DFT results

Within r²SCAN+rVV10, a neutral vanadium vacancy in tantalum vanadium nitride Ta₃VN₄ (P6̄m2, hexagonal) (32 atoms per supercell, pure elements as reference) (remark: doubtful: it includes the strain energy of another functional's geometry) is found to have a formation enthalpy of 4.33 eV.

Neutral platinum on the gold site (site 2 of 3) in Pt-Au-Cu compound PtAu₂Cu₃ (C2/m, monoclinic) (36 atoms per supercell, pure elements as reference) was studied in HSE06 (remark: doubtful: it includes the strain energy of another functional's geometry), where its formation enthalpy equals -0.31 eV.

A neutral carbon vacancy in Hf₂CN (R3m, rhombohedral) (28 atoms per supercell, pure elements as reference) was studied in vdW-DF3-opt1 (remark: doubtful: it includes the strain energy of another functional's geometry), where its formation enthalpy equals 2.22 eV.

Within PBEsol, neutral cobalt on the germanium site (site 3 of 3) in ordered CoGe₀.₆₂₅Si₀.₃₇₅ (R3, rhombohedral) (32 atoms per supercell, pure elements as reference) is found to have a formation enthalpy of 1.27 eV.

Within PBEsol, neutral lithium on the bismuth site in lithium tin bismuth selenide LiSn₂BiSe₄ (P2/m, monoclinic) (32 atoms per supercell, pure elements as reference) is found to have a formation enthalpy of -0.97 eV.

Neutral interstitial gallium in zirconium gallium selenide ZrGaSe (P4/nmm, tetragonal) (24 atoms per supercell, pure elements as reference) was studied in PET-MAD-S 1.6 (machine-learned potential), where its formation enthalpy equals 1.39 eV.

Within r²SCAN+rVV10, a neutral interstitial carbon atom in Ni-Cu-Al compound Ni₂Cu₃Al₃ (P6̄2m, hexagonal) (24 atoms per supercell, pure elements as reference) is found to have a formation enthalpy of 2.23 eV.

Within rMS-RPBEl, a neutral gold vacancy (next to 3 Al, 3 Au and 3 Ga) in Au-Ga-Al compound Au₃GaAl₂ (P2₁/m, monoclinic) (24 atoms per supercell, pure elements as reference) (remark: doubtful: it includes the strain energy of another functional's geometry) is found to have a formation enthalpy of 1.26 eV.

A neutral Nb-on-Sb antisite in Nb5Ga2Sb (I4/mcm) (32-atom cell, from the pure elements) was studied in HSE06 (remark: doubtful: it includes the strain energy of another functional's geometry), where its formation enthalpy equals 2.99 eV.

Neutral gallium on the lanthanum site in lanthanum yttrium gallium nitride La₂YGaN (P4/mmm, tetragonal) (30 atoms per supercell, pure elements as reference) was studied in r²SCAN+SOC (remark: doubtful: it includes the strain energy of another functional's geometry), where its formation enthalpy equals 2.29 eV.

Within PBEsol, a neutral iridium vacancy in Ti-Ir-In compound Ti₂Ir₂In (P4/mbm, tetragonal) (40 atoms per supercell, pure elements as reference) is found to have a formation enthalpy of 2.31 eV.

Within PET-OMAD-S (machine-learned potential), a neutral aluminum vacancy in calcium platinum aluminum germanide CaPt₂AlGe (P4/nmm, tetragonal) (30 atoms per supercell, pure elements as reference) is found to have a formation enthalpy of 2.47 eV.

Neutral zinc on the gold site in Ba-Rh-Au-Zn compound Ba₄Rh₂AuZn (P6̄m2, hexagonal) (32 atoms per supercell, pure elements as reference) was studied in BEEF-vdW (remark: doubtful: it includes the strain energy of another functional's geometry), where its formation enthalpy equals -0.09 eV.

Within PBEsol, neutral antimony on the yttrium site (next to 3 As and 3 Te) in Y₈SbAs₃Te₄ (R3̄m, rhombohedral) (32 atoms per supercell, pure elements as reference) is found to have a formation enthalpy of 3.58 eV.

Within PET-MAD-S 1.6 (machine-learned potential), a neutral aluminum vacancy in Hf₃AlC₂ MAX phase (P6₃/mmc, hexagonal) (36 atoms per supercell, pure elements as reference) is found to have a formation enthalpy of 2.77 eV.

Within r²SCAN+rVV10, a neutral indium vacancy (site 1 of 2) in Ag-Cu-In compound Ag₁₂CuIn₃ (P4/mmm, tetragonal) (32 atoms per supercell, pure elements as reference) (remark: doubtful: it includes the strain energy of another functional's geometry) is found to have a formation enthalpy of 1.11 eV.